| Crystal | Symmetry | Functional | Largest shear thickness coupling k2 [%] | Largest clamped film e31f [C/m²] | Largest harvesting figure [GPa] |
|---|---|---|---|---|---|
| LaMg₂TaN₄ | Pmn2₁ | DFT-r2SCAN | 10.1 | 1.22 | 11.1 |
| ZnIn₂Te₂Se₂ | C2 | r2SCAN+rVV10 and r2SCAN | 2.0 | 0.20 | 0.41 |
| AgGaSeS | Cc | DFT-r2SCAN | 4.3 | 0.38 | 1.7 |
| Ga₂TeSe₂ | I4₁md | r2SCAN+rVV10 and r2SCAN | 0.2 | 0.10 | 0.1 |
| Cr₄OF₁₁ | P2 | r2SCAN+U and HSE06 | 0.1 | 0.05 | 0.04 |
| half-Heusler HfRhAs | - | DFT-r2SCAN | 0.5 | 0.30 | 0.48 |
| BaGe4O9 | P321 | DFT-r2SCAN | 0.3 | 0.17 | 0.3 |
| La₃VO₆ | Cmc2₁ | r2SCAN+U and HSE06 | 0.4 | 0.40 | 0.93 |
| ScIn₂CrO₆ | R3 | r2SCAN+U and HSE06 | 2.0 | 0.51 | 1.8 |
| LaTeF | P6̄m2 | DFT-r2SCAN | 1.5 | 0.41 | 1.2 |
| Y2TeO6 | P212121 | DFT-r2SCAN | 1.2 | 0.40 | 1.5 |
| K₃CrO₄ (potassium hypochromate) | Fmm2 | r2SCAN+U and HSE06 | 4.8 | 0.34 | 1.4 |
| K₂S₂ (potassium disulfide) | P6̄2m | r2SCAN+rVV10 and r2SCAN | 0.6 | 0.07 | 0.12 |
| CuInGeS₄ | I4̄ | DFT-r2SCAN | 2.5 | 0.34 | 1.3 |
| AuAlCr₄S₈ | F4̄3m | r2SCAN and HSE06 | 0.2 | 0.10 | 0.1 |
| Ba₄Nb₂TeO₁₂ | R3m | DFT-r2SCAN | 16.1 | 2.05 | 12.1 |
| SrZrGe2O7 | C2 | DFT-r2SCAN | 8.5 | 1.07 | 7.8 |
| Pb₃TiO₅ | P2₁ | DFT-r2SCAN | 2.6 | 0.20 | 0.3 |
| Ag₂SbBS₄ | Pmn2₁ | DFT-r2SCAN | 10.0 | 1.17 | 3.9 |